| Formula | Symmetry | System | Method | Remark | Result | measured |
|---|---|---|---|---|---|---|
| Bi₂Ir₂NbSc | Pmn2₁ | - | r2SCAN | - | highest phonon frequency 256 cm-1; mean phonon frequency 148 cm-1; Debye temperature of the mean phonon frequency 284 K; widest phonon gap 8 cm-1; zero point energy 27.5 meV/atom; isochoric specific heat at 298 K 0.152 J/(g K) | - |
| AuY₃S₆ | P1̄ | T/K = 600 | r2SCAN | - | lattice thermal conductivity (a) 1.9 W/(m K); lattice thermal conductivity (b) 2.3 W/(m K); lattice thermal conductivity (c) 1.6 W/(m K) | - |
| HoNiBi | F-43m | - | HSE06 | - | undoped Seebeck coefficient with scattering by density of states (300 K) 461 μV/K; undoped Seebeck coefficient with scattering by density of states (600 K) 247 μV/K; undoped Seebeck coefficient with scattering by density of states (900 K) 172 μV/K | - |
| ordered Cd₀.₅Zn₀.₅Te₀.₂₅Se₀.₇₅ | C2 | p-type transport | r2SCAN+SOC | - | Seebeck coefficient at 900 K (doping 1e+18 per cm³) 656 μV/K; Seebeck coefficient at 900 K (doping 1e+19 per cm³) 460 μV/K; Seebeck coefficient at 900 K (doping 1e+20 per cm³) 270 μV/K; Seebeck coefficient at 900 K (doping 1e+21 per cm³) 117 μV/K | - |
| CaMoO3 | P21/c | - | r2SCAN+U | - | thermal expansion at 300 K (a) 8.6 ppm/K; thermal expansion at 300 K (b) 14.7 ppm/K; thermal expansion at 300 K (c) -0.4 ppm/K | CaMoO3 (perovskite, Pnma): linear thermal expansion coefficient 11 10⁻⁶/K (300 to 1273 K, oxygen-deficient, in air, N2 or H2) |
| GaSc₃O₆ | R3̄ | - | r2SCAN | - | highest phonon frequency 726 cm-1; highest longitudinal phonon frequency at gamma 726 cm-1; mean phonon frequency 378 cm-1; Debye temperature of the mean phonon frequency 725 K; widest phonon gap 13 cm-1; zero point energy 70.3 meV/atom | - |
| Ga₁₂CrDy₄ | Im3̄m | - | r2SCAN | - | highest mode slope 6.4 cm-1/GPa; highest mode Gruneisen parameter 2.11; least Gruneisen parameter of modes from 50 cm-1 1.4; bulk modulus 80 GPa | - |
| boron disulfide (BS₂) | P2₁/c | - | r2SCAN+rVV10 | - | isochoric specific heat at 298 K 0.714 J/(g K) | - |
| ordered AgGaTe₁.₅S₀.₅ | C2 | - | r2SCAN and r2SCAN+rVV10 | - | highest polar longitudinal frequency 343 cm-1 | - |
| L10 FeNi | P4/mmm | - | r2SCAN | - | rms displacement at 298 K (Fe, c) 0.071 Å; rms displacement at 298 K (Fe, perpendicular to c) 0.077 Å; rms displacement at 298 K (Ni, c) 0.076 Å; rms displacement at 298 K (Ni, perpendicular to c) 0.070 Å | - |
| ZnIn2GeN4 | I-42m | holes | r2SCAN+SOC | The undoped crystal's own electrons and holes change the coefficient by 10 μV/K or more up to 10¹⁹ per cm³ at 900 K, and the second set's often at heavier doping and lower temperature too. Those values hang on the gap, and on giving electrons and holes the same relaxation time. r2SCAN usually makes a gap too narrow. HSE06 gives these bands a gap of 1.54 eV | Seebeck coefficient at 900 K (doping 1e+18 per cm³) 17 μV/K; Seebeck coefficient at 900 K (doping 1e+19 per cm³) 584 μV/K; Seebeck coefficient at 900 K (doping 1e+20 per cm³) 412 μV/K; Seebeck coefficient at 900 K (doping 1e+21 per cm³) 223 μV/K | - |
| SrIr2Ge2 | I4/mmm | - | r2SCAN | - | rms displacement along one axis at 0 K (Sr) 0.040 Å; rms displacement along one axis at 0 K (Ir) 0.029 Å; rms displacement along one axis at 0 K (Ge) 0.037 Å | - |
| Cu₂MgP₂O₈ | P1 | T/K = 600 | r2SCAN | - | frequency below which heat is carried (50%) 62 cm-1; frequency below which heat is carried (90%) 202 cm-1 | - |
| potassium chlorochromate (KCrO₃Cl) | P2₁/c | - | r2SCAN | - | mean phonon frequency (K) 107 cm-1; mean phonon frequency (Cr) 415 cm-1; mean phonon frequency (Cl) 163 cm-1; mean phonon frequency (O) 421 cm-1 | - |
| beta-copper(I) tetraiodomercurate(II) | - | - | r2SCAN | - | powder d 66.9 pm/V; largest d with pump and harmonic polarised alike 91.5 pm/V; Miller ratio 0.408 pm/V | - |
| BaLaCuO3 | Cmcm | electrons | r2SCAN+SOC | - | Seebeck coefficient at 600 K (doping 1e+18 per cm³) -683 μV/K; Seebeck coefficient at 600 K (doping 1e+19 per cm³) -485 μV/K; Seebeck coefficient at 600 K (doping 1e+20 per cm³) -286 μV/K; Seebeck coefficient at 600 K (doping 1e+21 per cm³) -96 μV/K | - |